CdF2 (space group Pnma), on the lattice of CaF2 by r2SCAN meta-GGA => average nearest-neighbor distance 2.296 Å, average of the 7 shortest interatomic distances from the Cd site 2.338 Å